Calculated properties

Compound; Method; d_reactant(As-C), leaving ligand [angstrom]; Total Mayer-Wiberg bond order to the leaving ligand; Relaxed bond force constant k_relaxed for the bond that dissociates [N/m]; Σq_Bader over the atoms of the leaving ligand, reactant state [e]; non-ZPE-corrected dissociation energy to fragments in their unrelaxed geometries [kJ/mol]
gas-phase reaction AsMeCl2 → AsCl2 + Me; PBE0-D3(BJ); 1.947; 0.98; 248; -0.22; 300
the gas-phase reaction AsMe → As + Me; PBE0-D3(BJ); 1.961; 1.04; 240; -0.27; 280